GGA-PBEsol run on MgSnSTe in P4/mmm finished: energy of formation = -0.61 eV/atom
PET-OMat-S (machine-learned potential) run on Ta3MoSi4 in Pm finished: bulk modulus = 205 GPa